{"formula": "TiAgZnAl", "sg": "Pmmm", "xc": "MS2", "density of states within about 0.2 eV of the Fermi level [states/eV per atom]": 0.644, "mean Fermi velocity [10⁵ m/s]": 4.114}
{"formula": "Sc4Al2CN", "sg": "P-3m1", "case": "on the lattice of Sc4Ga2CN", "xc": "AM05", "density of states within about 0.2 eV of the Fermi level [states/eV per atom]": 0.615}
{"formula": "BaRh2Sn", "sg": "R-3m", "case": "+1.5% uniaxial strain along [0001], other dimensions held", "xc": "TM", "density of states within about 0.2 eV of the Fermi level [states/eV per atom]": 0.736, "mean Fermi velocity [10⁵ m/s]": 4.109}
{"formula": "SrPb2Bi", "sg": "P4/mmm", "case": "+1.6% biaxial strain in the (110) plane, other dimensions held", "xc": "r2SCAN", "remark": "doubtful", "density of states within about 0.2 eV of the Fermi level [states/eV per atom]": 0.574}
{"formula": "hcp rhodium", "sg": "P6_3/mmc", "xc": "MN15-L", "density of states within about 0.2 eV of the Fermi level [states/eV per atom]": 1.653}
{"formula": "C16 Zr2Ni", "sg": "I4/mcm", "case": "+2.25% uniaxial strain along [110]", "xc": "PBEsol", "density of states within about 0.2 eV of the Fermi level [states/eV per atom]": 1.024, "energy relative to the unstrained cell [meV/atom]": 1.020, "uniaxial stress, positive in tension [GPa]": 0.930}
{"formula": "AuB", "sg": "I4/mmm", "xc": "LDA (VWN)", "density of states within about 0.2 eV of the Fermi level [states/eV per atom]": 0.262, "mean Fermi velocity [10⁵ m/s]": 10.15}
{"formula": "Mo2PtNi", "sg": "I4/mmm", "xc": "optPBE-vdW", "density of states within about 0.2 eV of the Fermi level [states/eV per atom]": 1.074, "mean Fermi velocity [10⁵ m/s]": 3.500}
{"formula": "Hf4Ga2CN", "sg": "P-3m1", "xc": "HSE12s", "remark": "doubtful: the average over energy may be far from the value at the Fermi level itself, and can even change the other way", "density of states within about 0.2 eV of the Fermi level [states/eV per atom]": 0.278}
{"formula": "TiMoSi2", "sg": "Pmn2_1", "xc": "LDA", "remark": "doubtful: the average over energy may be far from the value at the Fermi level itself, and can even change the other way", "density of states within about 0.2 eV of the Fermi level [states/eV per atom]": 0.515}
{"formula": "TiPtGe", "sg": "P-6m2", "xc": "r2SCAN", "density of states within about 0.2 eV of the Fermi level [states/eV per atom]": 0.409}
{"formula": "ordered In0.25Ga0.75Sb0.5As0.5", "sg": "R3m", "xc": "r2SCAN", "density of states within about 0.2 eV of the Fermi level [states/eV per atom]": 0.023}
{"formula": "MnPd5", "sg": "Cmmm", "xc": "PBEsol", "density of states within about 0.2 eV of the Fermi level [states/eV per atom]": 1.158, "spin polarisation near the Fermi level [%]": 13.12, "shear modulus (Hill average) [GPa]": 66.60, "Young's modulus (Hill average) [GPa]": 178.7, "largest spin moment on one atom [μB]": 3.906, "Poisson's ratio (Hill average)": 0.341}
{"formula": "WPd3", "sg": "I4/mmm", "case": "+2% uniaxial strain along [110], other dimensions held", "xc": "r2SCAN", "density of states within about 0.2 eV of the Fermi level [states/eV per atom]": 0.638, "mean Fermi velocity [10⁵ m/s]": 4.090, "energy relative to the unstrained cell [meV/atom]": 7.075, "uniaxial stress, positive in tension [GPa]": 7.309}
{"formula": "W2NiAl3", "sg": "R-3m", "xc": "rev-vdW-DF2", "density of states within about 0.2 eV of the Fermi level [states/eV per atom]": 0.420}
{"formula": "Ta2VMoGa2", "sg": "P-4m2", "xc": "LDA", "density of states within about 0.2 eV of the Fermi level [states/eV per atom]": 0.397}